## Ba2ScBiSn2O9 in Cmmm
PBEsol results
formation enthalpy: -2.3 eV/atom

## TiRh2Al5 in Cm
PET-OMAD-S (machine-learned potential) results
formation enthalpy: -0.5 eV/atom

## Sc3Pt in Cmcm
rMS-RPBEl results
remark: doubtful: it includes the strain energy of another functional's geometry
formation enthalpy: -0.7 eV/atom

## In3BP4 in Amm2
r²SCAN results
formation enthalpy: -0.1 eV/atom

## InBiS in C2/m
MS1 results
remark: doubtful: it includes the strain energy of another functional's geometry
formation enthalpy: -0.3 eV/atom

## LaAgC in P4/nmm
PBEsol results
formation enthalpy: 0.5 eV/atom

## NbHgI4 in C2/m
rev-vdW-DF2 results
formation enthalpy: -0.6 eV/atom

## AgCu7 in Fm-3m
PBEsol results
formation enthalpy: 0.1 eV/atom

## CaB2S4 in I4/m
PBEsol results
formation enthalpy: -0.9 eV/atom

## HfTiNbN3 in P3m1
PET-OMat-S (machine-learned potential) results
formation enthalpy: -1.5 eV/atom

## LaCdAg3Si2 in Amm2
SevenNet-l3i5 (machine-learned potential) results
formation enthalpy: -0.3 eV/atom

## HfCo6Sn in P4/mmm
vdW-DF2 results
remark: doubtful: it includes the strain energy of another functional's geometry
formation enthalpy: 0.2 eV/atom

## In3CuAl3Ge2 in P-62m
PBEsol results
formation enthalpy: 0.0 eV/atom

## SrPdNiSi5 in Imm2
AM05 results
remark: doubtful: it includes the strain energy of another functional's geometry
formation enthalpy: -0.3 eV/atom

## Cr3B4 in Immm
r²SCAN+rVV10 results
formation enthalpy: -0.4 eV/atom
lab value: formation enthalpy = -281.2 kJ/mol (orthorhombic, 298 K)

## wurtzite HgS in P63mc
LDA results
formation enthalpy: -0.5 eV/atom
lab value: HgS (P3121): formation enthalpy = -58.2 kJ/mol, or -0.302 eV/atom (298 K, red form)